{"formula": "WPdNi4", "sg": "F-43m", "xc": "optB88-vdW", "electronic density of states near the Fermi level (within about 0.2 eV) [states/eV per atom]": 0.844}
{"formula": "anti-NiAs-type niobium nitride", "case": "-0.5% biaxial strain in the (11-20) plane", "xc": "mBEEF", "electronic density of states near the Fermi level (within about 0.2 eV) [states/eV per atom]": 0.189, "⟨v_F⟩ [10⁵ m/s]": 4.684, "elastic strain energy [meV atom⁻¹]": 1.620, "mean in-plane stress σ_∥ (positive = tensile) [GPa]": -3.585}
{"formula": "MgCdPt2In2", "sg": "P-4m2", "case": "+1% biaxial strain in the (001) plane", "xc": "LDA", "electronic density of states near the Fermi level (within about 0.2 eV) [states/eV per atom]": 0.412}
{"formula": "BaSrIrGa", "sg": "R3m", "xc": "HSE06", "electronic density of states near the Fermi level (within about 0.2 eV) [states/eV per atom]": 0.675, "⟨v_F⟩ [10⁵ m/s]": 3.353}
{"formula": "Ca2PtAu", "sg": "Amm2", "xc": "PBEsol", "electronic density of states near the Fermi level (within about 0.2 eV) [states/eV per atom]": 0.353, "⟨v_F⟩ [10⁵ m/s]": 6.344}
{"formula": "Pt2ZrS4Te2", "sg": "P3m1", "xc": "r2SCAN+rVV10", "electronic density of states near the Fermi level (within about 0.2 eV) [states/eV per atom]": 0.169, "Hill-averaged shear modulus G_H [GPa]": 28.72, "VRH-averaged elastic modulus E [GPa]": 69.87, "elastic stiffness c11 [GPa]": 144.8, "elastic stiffness c12 [GPa]": 38.53, "elastic stiffness c13 [GPa]": 18.79}
{"formula": "Co2AlSi2", "sg": "P-3m1", "xc": "PBEsol", "electronic density of states near the Fermi level (within about 0.2 eV) [states/eV per atom]": 0.294}
{"formula": "Rh3PtGa2", "sg": "P2/m", "xc": "TM", "electronic density of states near the Fermi level (within about 0.2 eV) [states/eV per atom]": 0.692}
{"formula": "Sr2Rh", "sg": "Fm-3m", "xc": "r2SCAN+SOC", "electronic density of states near the Fermi level (within about 0.2 eV) [states/eV per atom]": 0.948}
{"formula": "InGa3N3As", "sg": "Cm", "case": "+3% biaxial strain in the (010) plane", "xc": "BEEF-vdW", "electronic density of states near the Fermi level (within about 0.2 eV) [states/eV per atom]": 0.103, "elastic strain energy [meV atom⁻¹]": 17.69, "mean in-plane stress σ_∥ (positive = tensile) [GPa]": 5.709}
{"formula": "Cs2ZnF5", "sg": "P4/mmm", "case": "+2% biaxial strain in the (001) plane, other dimensions held", "xc": "MS-PBEl", "remark": "doubtful: the average over energy may be far from the value at the Fermi level itself, and can even change the other way", "electronic density of states near the Fermi level (within about 0.2 eV) [states/eV per atom]": 0.897}
{"formula": "ZrSe2 (zirconium diselenide)", "sg": "R-3m", "case": "on the lattice of ZrS2", "xc": "vdW-DF-cx", "electronic density of states near the Fermi level (within about 0.2 eV) [states/eV per atom]": 0.125}